Calculated properties

crystal, symmetry, system, theory, remark, result
alpha-Al2O3, R-3c, "Gd on Al's site, neutral", PBEsol (partly with r2SCAN force constants) + T-matrix, not checked against measurements, lowest phonon scattering resonance frequency (sharp or broad) from phase-shift analysis 2.8 THz
"AlH(CH3) adsorbed on (110)-oriented, Al/Rh-terminated RhAl after predeposition of 15.8 Al atoms per nm²", -, 1.01 nm² surface supercell, rev-vdW-DF2, the surface itself rearranges; an adsorbed state may be short-lived, shortest Al(adsorbate)–Al(surface) bond length 2.66 Å; shortest H–Al bond length between adsorbate and surface 1.73 Å; aluminum–carbon bond length in the adsorbate 1.97 Å; carbon–hydrogen bond length in the adsorbate 1.10 Å; aluminum–hydrogen bond length in the adsorbate 1.84 Å